Calculated properties

1. wurtzite zinc oxide, Mg dopant on a Zn site adjacent to a Li dopant on a Zn site (Mg_Zn–Li_Zn), charge -1, atom: Li with 4 O at 1.97 to 1.98 Å, part of the defect: DFT-r2SCAN ground-state partial charge on lithium from Bader analysis 0.86 e